Formula & Symmetry & Case & Functional & Remark & Result \\
\hline
AlGePSr$_2$ (010) surface & P2$_1$/m & 8.5-Å-thick slab & PET-OMAD-S (machine-learned potential) & - & surface energy 0.6 J/m^2 \\
Au$_8$V & I4/mmm & - & PBEsol+DMFT & not the ground state & max. long-lived d moment (PM state) 3.216 Bohr magnetons; largest instantaneous d-shell magnetic moment 3.401 Bohr magnetons \\
Ag$_2$O$_4$SiZn (100) surface & I$\bar{4}$ & 9.9-Å-thick slab & r2SCAN meta-GGA & - & IP 6.4 eV \\
rock-salt NZr & - & indium-on-zirconium substitution, substituted fraction x = 1/16 & HSE06 hybrid DFT & - & ΔE$_{sub}$ 5.3 eV \\
AlB2-type B$_2$Ti (10$\bar{1}$1) surface & P6/mmm & 6.1-Å-thick slab & HSE06 hybrid DFT & - & DOS near E$_F$ (about ±0.2 eV) 0.246 states/eV per atom \\
BaPtZn$_3$ & I4mm & neutral platinum vacancy, 25-atom supercell & DFT (PBEsol) & - & DOS near E$_F$ (about ±0.4 eV) 0.508 states/eV per atom \\
Au$_2$K$_3$P$_2$Rb & Pm & cesium-on-potassium substitution (site 2 of 3), substituted fraction x = 1/12 & HSE06 hybrid DFT & doubtful: it includes the strain energy of another functional's geometry & ΔE$_{sub}$ 0.2 eV \\
Ca$_2$IrMg$_3$ & P6$_3$/mmc & lanthanum-on-calcium substitution, substituted fraction x = 1/12 & r²SCAN+D3(BJ)-ATM+SOC & doubtful: it includes the strain energy of another functional's geometry & ΔE$_{sub}$ -0.2 eV \\
O$_4$ScV & Cmcm & - & WC & doubtful: it includes the strain energy of another functional's geometry & formation energy per atom -2.9 eV per atom \\
AuBaScSe$_3$ (010) surface & P2$_1$/m & 6.1-Å-thick slab & r²SCAN+SOC & - & IP 4.6 eV \\
CaAuAgIn & F-43m & (110) surface, 9.8 Å film & r2SCAN meta-GGA & - & WF 3.2 eV \\
IrO$_5$W & Amm2 & nitrogen-on-oxygen substitution (next to 2 Ir and 1 W), substituted fraction x = 1/20 & HSE06 hybrid DFT & doubtful & ΔE$_{sub}$ 2.8 eV \\